Simulation summary

According to r²SCAN, Mg$_4$AgAu$_2$Bi (P4/mmm) has a phonon-limited resistivity along the most conductive direction at 300 K of 10.71 μΩ cm, a resistivity anisotropy ρ$_{max}$/ρ$_{min}$ of 1.94, a phonon-limited resistivity at 77 K from the Ziman formula (r2SCAN) of 2.88 μΩ cm, a r2SCAN phonon-limited TCR at 300 K of 0.34 % per K, a Drude momentum relaxation time at T = 300 K calculated with r²SCAN of 7.5 fs and a ħω_p (r²SCAN) of 7.14 eV.
In experiments on FePt0.5Ir0.5 (alloy), the ordered moment is 3 μB (powder, for Fe, neutron diffraction). At the r²SCAN level, Fe2IrPt (I4/mmm) shows a largest site-resolved magnetic moment of 3.29 μ_B, a μ_0M_s of 0.00 T, a magnitude of the spin polarisation of the Fermi-level density of states of 0.0 % and an energy of the lowest non-ferromagnetic order relative to the ferromagnetic state of -141 meV per magnetic atom.